With CCSD(T)//ωB97X-D3(BJ), we obtain for Nb(CH3)3Cl2 + Al(CH3)3 → Nb(CH3)4Cl + Al(CH3)2Cl (gas-phase ligand exchange) (remark: not checked against measurements) an enthalpy of reaction at 298 K of 12.5 kJ mol⁻¹. Calculations on the adsorbed product of the step N-SiH3* + H → N-SiH2* + H2 (earlier: SiH3(NiPr2) binds at N-H and loses NiPr2 as HNiPr2) on (0001) face of beta-Si3N4 bearing 6.0 NH2 and 6.0 NH species per square nanometre (coverage 0.67 per nm²) with r2SCAN on r2SCAN+rVV10 geometries (remark: the product may have lower forms) yield an adsorption-induced vacuum level shift ΔE_vac (relative to the surface without adsorbate) of 0.36 eV. With r2SCAN+rVV10, we obtain for a free-standing (011) film of 8 cation layers cut from polar orthorhombic (Pca21) Hf0.5Zr0.5O2 (polar axis c, Hf and Zr in alternate planes, 1×2 cell, with 1 × (OH⁻ added on the positive face and H⁺ added on the negative face) per 75 Å² cell) (remark: not checked against measurements) a mean cation–O bond length for 2-coordinate O on the negatively polarized surface of 2.01 Å, a mean Bader charge on O atoms coordinated to 2 cations on the negatively poled surface of -1.28 e, a mean cation–O bond length for 3-coordinate O on the negatively polarized surface of 2.11 Å, a mean Bader charge on O atoms coordinated to 3 cations on the negatively poled surface of -1.30 e, an avg. OH–cation bond length (OH bound to 1 cation, negative polar face) of 1.95 Å and an average net Bader charge of 1-fold cation-coordinated OH at the negative polar surface of -0.64 e. With HSE06 ΔSCF on r2SCAN geometries, we obtain for the N–vacancy complex (N_O–V_O) in cubic Sc2O3 (space group Ia-3, cubic) (charge +1, atom: O with 4 Sc at 1.97 to 2.21 Å, 4.3 Å from the defect) (remark: such values missed their lab check) a binding-energy shift of the O 1s photoemission peak from its position in the defect-free material of 0.59 eV.